DFT results

[SevenNet-0 (machine-learned potential)] RhPt2Cu in Pmmm: VRH shear modulus G = 48.68 GPa, E_VRH = 135.6 GPa, Poisson's ratio (Hill) = 0.393, isotropic aggregate VP = 4.156 km s⁻¹, transverse elastic wave velocity in the polycrystal = 1.747 km s⁻¹, Debye temperature ΘD from the average sound velocity = 241.3 K
[PBEsol] rhombohedral InGaAl₂N₄ in R3m, biaxially strained by -2.4% in the (0001) plane: mean atomic volume = 11.4 Å³/atom